DFT results

Formula, Symmetry, Case, Theory, Density of states within about 0.2 eV of the Fermi level [states/eV per atom]
Sc2AuAl3 (10-10) surface, P6_3/mmc, 9.3-Å-thick slab, r2SCAN+SOC, 0.817
YRhZn, P-62m, -, LDA, 0.529
VMo4GeSi2 (101) surface, I4/mcm, 4.3-Å-thick slab, PBEsol, 0.614
Ti2CoNi2Si4 (11-20) surface, P3m1, 5.8-Å-thick slab, PBEsol, 0.644